Computed values

FeOBr (iron oxybromide) (Pmmn) by HSE => calculated band gap 2.28 eV
FrHCl2 (Immm) by HSE => calculated band gap 6.33 eV
LaSbTe (Pnma) by HSE => calculated band gap 0.43 eV
UKO2S (P4mm) by r²SCAN => calculated band gap 1.38 eV
SrSeO4 (strontium selenate) (Cmcm) by HSE => calculated band gap 5.98 eV
Bi2PtCa3 (Pnma) by r2SCAN+rVV10 => calculated band gap 0.00 eV
Al2MnTe4 (Pnma) by r2SCAN+rVV10 => calculated band gap 0.86 eV
NaInSe2O6 (Pnma) by HSE => calculated band gap 4.97 eV
Ti4Cr2In5 (P2/m) by r²SCAN => calculated band gap 0.00 eV
Ir2Rh3Ni4 (C2/m) by r²SCAN => calculated band gap 0.00 eV
ThLiRbO3 (Cmcm) by r²SCAN => calculated band gap 4.40 eV
BaLi2SiS4 (I-42m) by HSE => calculated band gap 3.71 eV
CsRbNa2I4 (P2/m) by r2SCAN+rVV10 => calculated band gap 4.19 eV
K2CaSe2O6 (R-3m) by HSE => calculated band gap 5.81 eV
NpNa2Rb3O6 (C2/m) by r²SCAN => calculated band gap 1.56 eV
Cs2LuP2S7 (C2) by HSE => calculated band gap 3.33 eV